Simulation summary

Compound; Space group; Case; Theory; Remark; Result
PtCo; P4/nmm, #129; (001) surface plane, film 7.2 angstroms in thickness; r²SCAN; -; surface energy σ 1.8 J/m2
Cu5Au; Cmmm, #65; (010) surface plane, film 11.0 angstroms in thickness; r²SCAN+D3(BJ)+SOC; doubtful: it includes the strain energy of another functional's geometry; surface energy σ 2.3 J/m2
α-cristobalite BeF2; -; (001) surface plane, film 6.6 angstroms in thickness; v2-sregTM; -; electron affinity χ 2.5 eV
Sn3In3Sr2BaH3; R3, #146; -; PET-OMAD-S (machine-learned potential); -; ΔE_f -0.4 eV/atom
OsGa2; Fddd; -; GGA-PBEsol; -; volume per atom 14 Å^3/atom
LiRaAgAs2; F222; -; GGA-PBEsol; -; "density of states within about 0.4 eV of the Fermi energy 0.254 states/eV per atom; arithmetic mean of the Voigt and Reuss shear moduli 34.13 GPa; aggregate Young's modulus Y (VRH) 84.65 GPa; Poisson's ratio from the Hill-averaged bulk and shear moduli 0.240; polycrystalline longitudinal sound velocity 3.733 km s⁻¹; transverse elastic wave velocity in the polycrystal 2.184 km s⁻¹"
PdLaMg; P-62m, #189; (10-10) surface plane, film 6.6 angstroms in thickness; GGA-PBEsol; -; surface energy σ 1.1 J/m2
Hf2ZrSn2S10; Cm; -; SevenNet-0+D3(BJ) (machine-learned potential); -; volume per atom 22 Å^3/atom